ordered TiSe1.5Te0.5 [P-6m2, no. 187]
functional: r2SCAN+rVV10
mean density of states in a window of roughly ±0.4 eV centred on EF: 0.554 states/eV per atom

Ba2FN2 [C2/c, no. 15]
functional: r2SCAN+SOC
mean density of states in a window of roughly ±0.2 eV centred on EF: 0.369 states/eV per atom

AlMoPtTi [Pmmm, no. 47]
functional: r2SCAN meta-GGA
mass per unit volume: 10.15 g cm⁻³
mean distance to the closest neighbouring atom: 2.634 Å
unit-cell parameter a: 3.242 Å
unit-cell parameter b: 4.153 Å
length of lattice vector c: 4.445 Å
average nearest-neighbor distance at the 12-coordinate Pt site: 2.809 Å

BaMgPt2Zn [I-4m2, no. 119]
functional: HSE06 hybrid DFT
volume: 21.9 Å³/atom